Task: estimate the MACE-MPA-0 (machine-learned potential) result for LaPdGa3 in I4mm (remark: without LO-TO splitting).
Answer: highest zone-center phonon 208 cm-1